Calculated properties

ScGa2AlN4 (space group P-42m) by PBEsol => conduction-band effective mass 0.26 m0
Sr3Hf2ZrO9 (space group P4/mmm) by PBEsol => conduction-band effective mass 0.50 m0
trigonal ordered In0.25Ga0.25Al0.5N (space group P3m1, trigonal) by WC => conduction-band effective mass 0.18 m0
orthorhombic ordered Zr0.25Ti0.75O2 (space group C222, orthorhombic) by GFN1-xTB (tight binding) (remark: doubtful) => conduction-band effective mass 1.25 m0
cubic KBaHfBiO6 (space group F-43m, cubic), under 12 GPa pressure by mBJ => conduction-band effective mass 0.39 m0
PbZnSSe (space group P3m1), at 2 GPa by PBE => conduction-band effective mass 0.72 m0
cubic KBr (space group Fm-3m, cubic), same cell size and shape as KCl by SCAN => conduction-band effective mass 0.36 m0; vs measured: unstrained KBr (Fm-3m): electron mass 0.7 m_e (polaron mass, low temperature, cyclotron resonance)
high quartz (SiO2) by PBEsol => conduction-band effective mass 0.52 m0; vs measured: SiO2 (amorphous): electron mass 0.5 m_e (film, tunnelling effective mass, thermally grown thin oxide, Fowler-Nordheim tunnelling)
tetragonal Ba6TiSiO10 (space group I-42m, tetragonal) by PBE => conduction-band effective mass 1.73 m0
orthorhombic LaZrNO2 (space group I2_12_12_1, orthorhombic), same cell size and shape as LaTiNO2 by PBEsol => conduction-band effective mass 0.58 m0
orthorhombic HfSiO4 (space group Ima2, orthorhombic), under uniaxial strain of -1% in the [100] direction by AM05 => conduction-band effective mass 2.38 m0
monoclinic ordered Sc0.6In0.4N (space group C2/m, monoclinic), uniaxially strained by +1% along [001], zero transverse strain by PBE (remark: doubtful: the differences between the cells may be largely numerical noise or rounding) => conduction-band effective mass 0.51 m0